r2SCAN run on tetragonal BaFGaO4Sr2 in #140, Se(O), sublattice concentration 1/16 finished: calculated max. energy gap near EF = 4.086 eV, calculated HOMO-LUMO energy gap ΔEHL = 4.086 eV
r2SCAN+SOC run on orthorhombic CaAuAl intermetallic in #62, neutral Au(Ca), cell size N_atoms = 24 finished: density of states within about 0.4 eV of the Fermi energy = 0.389 states/eV per atom
PBEsol+DMFT run on monoclinic Se2SnTe2Ti in #10, neutral Vac(Se), cell size N_atoms = 24 finished: largest paramagnetic-state d-shell local moment at long times = 0.191 Bohr magnetons, largest instantaneous d-shell magnetic moment = 1.524 Bohr magnetons
r2SCAN run on BaPd6Sb4 in P-6m2 finished: a = 7.702 Å, lattice constant c = 4.356 Å
MS0 run on orthorhombic hafnium rhodium silicide HfRhSi in #62, (010) facet, 7.8 Å thin film finished: calculated energy gap = 0.00 eV
HSE06 run on rhombohedral zirconium oxide Zr3O2 in #167, (10-11) facet, 13.8 Å thin film (remark: doubtful: it includes the strain energy of another functional's geometry) finished: surface energy = 1.75 J/m2
MS0 run on low-temperature orthorhombic La2NiO4, Pb(La), 12.5% Pb substitution finished: density of states within about 0.4 eV of the Fermi energy = 0.043 states/eV per atom, spin polarisation in the vicinity of the Fermi level = 99.94 %
r2SCAN+D4 run on chalcopyrite AgInS2, Bi(S), sublattice concentration 1/16 finished: total magnetic moment per cell = 1 Bohr magnetons, maximum local spin moment = 0.313 Bohr magnetons
PBEsol run on Sc2CoAl3 in P63/mmc, neutral Sc vacancy, 36-atom cell finished: density of states within about 0.4 eV of the Fermi energy = 0.722 states/eV per atom
PBEsol run on Ta2MoMn in P4/mmm, (110) surface, 4.4 Å film finished: vacuum work function = 4.55 eV
HSE06 run on orthorhombic ordered Cd0.5Zn0.5S in #26, (110) facet, 10.2 Å thin film finished: calculated energy gap = 2.81 eV
r2SCAN+SOC run on monoclinic yttrium hafnium nitride YHf5N6 in #12, (010) facet, 9.6 Å thin film (remark: doubtful: it includes the strain energy of another functional's geometry) finished: surface energy = 3.16 J/m2